DFT results

r²SCAN predicts that a neutral Ga monovacancy (site 1 of 6) in AlGa6InSb8 (P1) (periodic cell with 32 atoms) has a mean radial displacement of the defect's first coordination shell (positive outward) of -0.340 Å and a maximum change in position of a host atom of 0.653 Å.
GGA-PBEsol gives a neutral Si monovacancy in Y2SiSe (P4/mmm) (periodic cell with 32 atoms) a mean radial displacement of the defect's first coordination shell (positive outward) of 0.075 Å and a maximum change in position of a host atom of 0.103 Å.
r²SCAN+D3(BJ) gives a neutral Se vacancy (site 3 of 3) in Nb2SSe3 (P-6m2) (36-atom cell) a mean radial displacement of the defect's first coordination shell (positive outward) of 0.254 Å and a maximum change in position of a host atom of 0.597 Å.
r²SCAN+D3(BJ) gives a neutral S vacancy in WSSe (Pnnm) (24-atom cell) a mean radial displacement of the defect's first coordination shell (positive outward) of -0.053 Å and a maximum change in position of a host atom of 0.108 Å.
r²SCAN predicts that a neutral O vacancy (site 1 of 4) in MgZrTa2O8 (P2) (24-atom cell) has a mean radial displacement of the defect's first coordination shell (positive outward) of -0.039 Å and a maximum change in position of a host atom of 0.119 Å.
r²SCAN gives a neutral Bi monovacancy in Bi2Lu2Cs2S (I4/mmm) (periodic cell with 35 atoms) a mean radial displacement of the defect's first coordination shell (positive outward) of 0.244 Å and a maximum change in position of a host atom of 0.285 Å.
r²SCAN gives a neutral Pt antisite on the La site in AlGa3Pt4La2 (P-4m2) (periodic cell with 30 atoms) a mean radial displacement of the defect's first coordination shell (positive outward) of -0.016 Å and a maximum change in position of a host atom of 0.085 Å.
HSE predicts that a neutral Te monovacancy in Cd4Se3Te (P-4m2) (periodic cell with 32 atoms) has a mean radial displacement of the defect's first coordination shell (positive outward) of -0.355 Å and a maximum change in position of a host atom of 0.936 Å.
GGA-PBEsol predicts that a neutral Al vacancy in ScFeAl2 (P4/mmm) (32-atom cell) has a mean radial displacement of the defect's first coordination shell (positive outward) of -0.021 Å and a maximum change in position of a host atom of 0.075 Å.
r²SCAN predicts that a neutral Ir-on-W antisite in WIr7 (Fm-3m) (32-atom cell) has a mean radial displacement of the defect's first coordination shell (positive outward) of 0.015 Å and a maximum change in position of a host atom of 0.015 Å.
GGA-PBEsol predicts that a neutral Ce monovacancy in CeBaN2 (P6_3/mmc) (periodic cell with 32 atoms) has a mean radial displacement of the defect's first coordination shell (positive outward) of 0.322 Å and a maximum change in position of a host atom of 0.324 Å.
r²SCAN predicts that a neutral Au monovacancy in Ga6AuY (P4/mmm) (periodic cell with 32 atoms) has a mean radial displacement of the defect's first coordination shell (positive outward) of -0.226 Å and a maximum change in position of a host atom of 0.227 Å.
r²SCAN gives a neutral As monovacancy in CuHf6As2 (P31m) (periodic cell with 27 atoms) a mean radial displacement of the defect's first coordination shell (positive outward) of 0.015 Å and a maximum change in position of a host atom of 0.091 Å.
r²SCAN predicts that a neutral Cr monovacancy (site 3 of 3) in Cr3Ti3CN5 (P3m1) (periodic cell with 48 atoms) (remark: not the ground state) has a mean radial displacement of the defect's first coordination shell (positive outward) of 0.128 Å and a maximum change in position of a host atom of 0.187 Å.
HSE gives a neutral Ga antisite on the I site (next to 2 Ga, 3 K and 1 Na) in GaNaK2I4 (P2/m) (periodic cell with 32 atoms) a mean radial displacement of the defect's first coordination shell (positive outward) of -0.096 Å and a maximum change in position of a host atom of 0.525 Å.
r²SCAN gives a neutral Ge vacancy (site 2 of 2) in Sn5Ge2Si3 (Imm2) (30-atom cell) a mean radial displacement of the defect's first coordination shell (positive outward) of -0.293 Å and a maximum change in position of a host atom of 0.356 Å.
r²SCAN predicts that a neutral As monovacancy (8-fold site) in Be4RbAs3 (P4/mmm) (periodic cell with 64 atoms) has a mean radial displacement of the defect's first coordination shell (positive outward) of -0.171 Å and a maximum change in position of a host atom of 0.209 Å.
r²SCAN gives a neutral C monovacancy in yttrium platinum borocarbide (YPt2B2C) (I4/mmm) (periodic cell with 30 atoms) a mean radial displacement of the defect's first coordination shell (positive outward) of 0.074 Å and a maximum change in position of a host atom of 0.100 Å.
r²SCAN gives a neutral Pt vacancy (site 1 of 5) in ScPt12Sn3 (P4/mmm) (32-atom cell) a mean radial displacement of the defect's first coordination shell (positive outward) of -0.020 Å and a maximum change in position of a host atom of 0.038 Å.
GGA-PBEsol predicts that a neutral Te monovacancy (site 1 of 4) in Hg5CdSe2Te4 (Cm) (periodic cell with 36 atoms) has a mean radial displacement of the defect's first coordination shell (positive outward) of -0.136 Å and a maximum change in position of a host atom of 0.920 Å.
r²SCAN predicts that a neutral Tl vacancy in LiTl2FeF6 (Fm-3m) (40-atom cell) has a mean radial displacement of the defect's first coordination shell (positive outward) of 0.008 Å and a maximum change in position of a host atom of 0.315 Å.
r²SCAN predicts that a neutral N monovacancy (next to 1 Hf, 2 Ti and 3 Zr) in TiZr2HfN4 (C2/m) (periodic cell with 32 atoms) has a mean radial displacement of the defect's first coordination shell (positive outward) of 0.072 Å and a maximum change in position of a host atom of 0.132 Å.
r²SCAN gives a neutral P monovacancy (site 4 of 5) in Al2Ga5P5As2 (Cm) (periodic cell with 28 atoms) a mean radial displacement of the defect's first coordination shell (positive outward) of -0.165 Å and a maximum change in position of a host atom of 0.646 Å.
r²SCAN predicts that a neutral Sn monovacancy (site 3 of 6) in Sn3GeSi (Cm) (periodic cell with 30 atoms) has a mean radial displacement of the defect's first coordination shell (positive outward) of -0.329 Å and a maximum change in position of a host atom of 0.426 Å.